- orthorhombic MoNbAs2(100) surface (Imm2), 8.3 Å slab: DFT-PBE (remark: doubtful: it includes the strain energy of another functional's geometry) surface energy σ 1.89 J/m²
- monoclinic RuMoGe2(100) surface (P21), 9.8 Å slab: PET-OMat-S (machine-learned potential) surface energy σ 1.85 J/m²
- tetragonal WSi2 (I4/mmm), (001) surface, 15.7 Å film: DFT (r2SCAN) (remark: doubtful: it includes the strain energy of another functional's geometry) surface energy σ 2.62 J/m²
- orthorhombic ordered Ge0.5Si0.5O2(100) surface (Cmmm), 6.1 Å slab: rSCAN (remark: doubtful: it includes the strain energy of another functional's geometry) surface energy σ 1.13 J/m²
- rhombohedral ordered GaP0.2As0.8(11-20) surface (R3m), 6.0 Å slab: PET-OMat-S (machine-learned potential) surface energy σ 0.61 J/m²
- VF2 (P42/mnm), (001) surface, 4.9 Å film: DFT-PBE surface energy σ 0.98 J/m²
- cubic RhSb3(110) surface (Im-3), 9.8 Å slab: PET-OMat-S+D3(BJ) (machine-learned potential) surface energy σ 1.28 J/m²
- hexagonal Pt2Si3(0001) surface (P63/mmc), 6.0 Å slab: MACE-MPA-0 (machine-learned potential) surface energy σ 1.38 J/m²
- monoclinic TaTiGe2Si2(100) surface (C2), 6.4 Å slab: DFT (r2SCAN) surface energy σ 1.81 J/m²
- trigonal ordered CdSe0.5Te0.5(11-20) surface (P3m1), 13.3 Å slab: DFT-PBEsol surface energy σ 0.23 J/m²
- TiNiCu (I4mm), (110) surface, 4.3 Å film: DFT-PBE (remark: doubtful: it includes the strain energy of another functional's geometry) surface energy σ 1.93 J/m²
- orthorhombic ordered W0.75Mo0.25Si2(010) surface (Cmmm), 7.9 Å slab: PW91 (remark: doubtful: it includes the strain energy of another functional's geometry) surface energy σ 2.30 J/m²
- MoPt2-type Pt2V(010) surface, 5.7 Å slab: DFT (r2SCAN) (remark: doubtful: it includes the strain energy of another functional's geometry) surface energy σ 2.90 J/m²
- orthorhombic ordered TaAs0.5P0.5(010) surface (Imm2), 3.4 Å slab: CHGNet 0.3.0 (machine-learned potential) surface energy σ 1.38 J/m²
- orthorhombic AlYGe(010) surface (Cmcm), 5.2 Å slab: PET-OMat-S (machine-learned potential) surface energy σ 1.12 J/m²
- double perovskite NbYBa2O6(110) surface, 9.0 Å slab: DFT-PBEsol (remark: doubtful: it includes the strain energy of another functional's geometry) surface energy σ 1.43 J/m²